thermal ALD of Mo on Mo(110) from Mo(N(CH3)2)4, then O3, doses: 10 Pa for 2 s then 100 Pa for 10 s, with 5 s purges
functional: a mean-field microkinetic model on optB88-vdW//rev-vdW-DF2 (worse than guessing on published processes)
remark: this model missed its lab check; the model has no sink for the precursor's carbon, so any that stays limits growth; saturation is unsure, as dense layers rebuild the surface; self-limited growth, with solid MoO2 favoured
net areal density of Mo atoms added per cycle at 400 °C: 0.19 atoms/nm²